## La3PdZn3 (No. 44)
r2SCAN meta-GGA results
bulk modulus B0: 46 GPa

## Y2NiRh3 (No. 166)
r2SCAN meta-GGA results
remark: metallic, and in good metals electrons carry most of the heat
Pugh ratio (K/G): 2.74
longitudinal sound velocity: 5.12 km s⁻¹
transverse speed of sound: 2.54 km s⁻¹
average acoustic velocity: 2.85 km s⁻¹
ΘD: 330 K
amorphous limit of the lattice thermal conductivity: 0.86 W/mK

## ScCoRuAl (F-43m)
r2SCAN meta-GGA results
Re εr at 633 nm wavelength: -1.8
imaginary permittivity ε″ at 633 nm: 11

## ZnMn4S8 (No. 216)
r2SCAN meta-GGA results
R(450 nm): 35 %
R(550 nm): 32 %
R(633 nm): 32 %
R(650 nm): 32 %

## SrAgAl2Si (No. 44)
r2SCAN meta-GGA results
shear modulus: 49.2 GPa
Young's modulus (Y): 119 GPa
Poisson's ratio: 0.21
mass per unit volume: 4.43 g/cc
bulk modulus of elasticity: 68.5 GPa
universal anisotropic index: 0.13

## SiNF (No. 31)
r²SCAN+rVV10 results
mh* (DOS): 2.3 mₑ
VB effective density of states at room temperature: 9e+19 cm^-3
energy separation between the two highest valence bands: 2.17 eV

## TaPtSi (No. 62)
r2SCAN meta-GGA results
mean Ta Bader volume: 14.0 Å³
mean Pt Bader volume: 19.8 Å³
mean Si Bader volume: 11.4 Å³

## PbB5O7F3 (Cmc21)
r2SCAN meta-GGA results
electron DOS mass mde: 9.7 mₑ
effective density of states for electrons at room temperature: 7.6e+20 cm^-3
splitting between the lowest and second-lowest conduction bands: 0.00 eV
hole effective mass: 2.4 mₑ
mh* (DOS): 3.6 mₑ
VB effective density of states at room temperature: 1.7e+20 cm^-3

## K2SrUSe4 (P2/m)
r²SCAN+rVV10 results
VB effective density of states at room temperature: 8.9e+19 cm^-3
ΔE to next VB (same spin): 0.32 eV
energy distance to the opposite-spin VBM: 1.08 eV

## HfZr12In3 (P4/mmm)
r2SCAN meta-GGA results
N(EF) including spin-orbit coupling: 0.93 per eV per atom

## Pd4Cu3Zn (I4/mmm)
r2SCAN meta-GGA results
R(450 nm): 56 %
R(550 nm): 61 %
R(633 nm): 63 %
R(650 nm): 63 %

## RbLaTiO4 (No. 129)
r2SCAN meta-GGA results
band-gap shift per unit pressure: 17.2 meV/GPa
calculated V(dE_g/dV): -1.44 eV
calculated change in the smallest direct energy gap per unit volumetric strain: -1.63 eV
bulk modulus of elasticity: 84.2 GPa